First-principles data

We ran r2SCAN on ZrO2 with a V3Cr overlayer (remark: a learned potential made the glass) and found that its separated-electrode WF is 3.92 eV and its unrelaxed work of separation is 3.43 J/m^2.
We ran r2SCAN+rVV10 with HSE06 band edges on the cubic NiAl(110)/β-ZrMo2O8(001) contact (remark: this method failed a lab check: a barrier's change between two metals on one substrate) and found that its n-type Schottky barrier is 0.285 eV and its p-type Schottky barrier is 4.04 eV.